Calculated properties

When a recoil event initiated on the phosphorus sublattice of gallium phosphide (GaP) in F-43m, #216 (one simulation of a primary knock-on atom with 4 bonds to gallium, 0 K cell of 144 atoms, launched with 11.9 eV roughly 3° off [111] and 68° from head-on toward a bonded neighbor, launch line passing 2.0 Å from the gallium atom 4.0 Å ahead) is calculated with r²SCAN molecular dynamics, the final N_vac(Ga) is 0.00, the final N_vac(P) is 0.00, the final count of defect atoms (interstitials + shifted atoms + antisites) is 2, the number of atoms relocated to another lattice site of their own species is 1 and the distance between the initial and final positions of the primary knock-on atom (PKA) is 3.6 Å.